DFT results

formula, symmetry, case, theory, result
3R-MoS2, R3m, "sheet, 3 layers", DFT-LDA, cleaving energy 0.33 J m-2
L10 NiZn, P4/mmm, "(110) surface, 5.8 Å film", WC, workfunction 4.45 eV
TiNbCN, P-1, "V_N^× (next to 2 Nb and 4 Ti), calculated in a cell of 32 atoms", DFT (PBEsol), DOS within ~0.4 eV of EF 0.364 states/eV per atom
SnSi4C2Ge3, Cm, "neutral Si vacancy (site 3 of 4), 30-atom cell, from the pure elements", DFT (PBEsol), formation energy 2.69 eV
Cd2Hg2SeTe3, R3m, "V_Cd^× (next to 4 Te), 32-site supercell, all Δμ = 0 relative to the elemental phases", MACE-MPA-0 (machine-learned potential), formation energy 1.50 eV
Sb2O5, Cmcm, "N_O (site 3 of 3), 1/30 substitution", SevenNet-l3i5+D3(BJ) (machine-learned potential), energy of substitution 3.76 eV
Sn5GeSi2, I-42m, -, PET-OMat-S (machine-learned potential), cell volume per atom 30.5 A^3/atom
orthorhombic ZnGeN2(100) surface, -, t_film = 10.8 Å, DFT-LDA, E_vac − E_CBM 4.64 eV